Calculated properties

According to r2SCAN+rVV10, a neutral Vac_Fe center (site 2 of 3) in orthorhombic Fe₅Co₆Si [Immm] (cell size N_atoms = 24) has a density of states within about 0.4 eV of the Fermi level of 0.365 states/eV per atom, a spin polarisation near the Fermi level of -11.49 %, a net spin moment of the cell of 44.17 μB and a largest spin moment on one atom of 3.053 μB.